- MgLaCuP2 [P3m1]: r²SCAN elastic-constant Debye temperature TD 382.4 K
- Cu2HgSSe3Ti [Cm]: GGA-PBEsol elastic-constant Debye temperature TD 187.1 K
- VCr2W3Pt6 [C2/m]: PET-OMat-S (machine-learned potential) elastic-constant Debye temperature TD 361.2 K
- Hf2N3Ru [Immm]: GGA-PBEsol elastic-constant Debye temperature TD 382.8 K
- CuAu-ordered copper gallium sulfide [P-4m2]: GGA-PBEsol elastic-constant Debye temperature TD 365.0 K; vs experiment: CuGaS2 (I-42d): Debye temperature = 356 K (limit T to 0 K)
- ordered Mg0.25Hg0.125Zn0.625Te [P3m1]: GGA-PBEsol elastic-constant Debye temperature TD 192.1 K
- AlBaZn2 [R-3m]: HSE elastic-constant Debye temperature TD 226.4 K
- ordered SrAg4Zn0.5Hg0.5 [P-6m2]: PET-OMat-S (machine-learned potential) elastic-constant Debye temperature TD 181.5 K
- Zn2Cd3Te5 [I-4m2]: GGA-PBEsol elastic-constant Debye temperature TD 181.3 K
- Al2GaP3 [Immm]: r²SCAN elastic-constant Debye temperature TD 447.4 K
- RhTa [Pnma]: GGA-PBEsol elastic-constant Debye temperature TD 311.1 K
- B3N2P [I-4m2]: GGA-PBEsol elastic-constant Debye temperature TD 1450 K
- ordered Rb0.6Na0.4I [Immm]: HISS elastic-constant Debye temperature TD 121.5 K
- ordered Mg0.5Zn0.5O [P-4m2]: PET-OMAD-S (machine-learned potential) elastic-constant Debye temperature TD 462.1 K
- Rb2K2HgP2 [R-3m]: GGA-PBEsol elastic-constant Debye temperature TD 154.4 K
- Sr2AlNbO6 [I4/m]: r²SCAN (remark: doubtful) elastic-constant Debye temperature TD 667.7 K